First-principles data

| compound | space group | theory | result |
|---|---|---|---|
| YInS2 | #166 | r2SCAN meta-GGA | cell volume per atom 25.7 A^3/atom |
| CdP4 | P21/c | DFT (PBEsol) | ΔHf -0.08 eV per atom |